Calculated properties

GGA-PBE run on K3CrO4 (potassium hypochromate) (space group I-42m) finished: density = 2.53 g/cm³, energy above competing phases = -1 meV/atom, cohesive energy = 4.23 eV/atom, states at Fermi level = 0.72 per eV per atom
r²SCAN run on Ag1 F5 Rb1 (space group P21) finished: density = 4.23 g/cm³, energy above competing phases = 27 meV/atom, cohesive energy = 2.80 eV/atom
r²SCAN run on CsNa2H3 (space group Immm) finished: density = 2.57 g/cm³, energy above competing phases = 6 meV/atom, cohesive energy = 1.91 eV/atom
GGA-PBE run on KCuMn3S4 (space group Ima2) finished: density = 3.11 g/cm³, energy above competing phases = -10 meV/atom, cohesive energy = 3.89 eV/atom